Computed values

Q: What does r²SCAN+rVV10 give for a slab model of the orthorhombic Pca21 ZrO2 (011) surface (free-standing, 8 cation layers) (polar c axis, 1 NH substituting for O per face in a 38 Å² surface cell) (remark: the same calculation in HSE06 missed its lab check; it may have no barrier to the lower form; sensitive to the arrangement of H; only metastable; the k-mesh can miss a band edge)?
A: The ionisation energy from the bulk band edge (polarisation's positive face) is 5.59 eV and the ionisation potential from the bulk valence band maximum at the negatively polarised face is 6.65 eV.

Q: What does one-shot HSE06 on r²SCAN+rVV10 orbitals and geometries give for a freestanding anatase (I41/amd) TiO2 (101) slab with 6 cation layers (2×1 cell, bare, 2 Y on Ti sites and 1 O vacancy per 39 Å² cell, dopants in the middle layers) (remark: not checked against measurements; the k-mesh can miss a band edge)?
A: The higher of the two faces' vacuum levels minus the valence band edge energy is 8.39 eV and the E_vac − E_VBM at the surface with the lower E_vac is 8.21 eV.